DFT results

La6Th2Ru13Os3 [R-3m], (02-21) surface by r²SCAN (remark: on (02−21), C next to La and Ru, H to Ru and Th) → energy of CH4's fragments side by side in r2SCAN -1.10 eV
CoLaSi (110) surface [P2<sub>1</sub>3] by r²SCAN (remark: on (110), nearest to Co) → energy of CH4's fragments side by side in r2SCAN -0.49 eV
Hf2Rh2In [P4/mbm], (110) surface by r²SCAN (remark: on (110), nearest to Hf and Rh) → energy of CH4's fragments side by side in r2SCAN -0.88 eV
InIrLa (10-10) surface [P-62m] by r²SCAN (remark: on (10−10), nearest to In and Ir) → energy of CH4's fragments side by side in r2SCAN -0.21 eV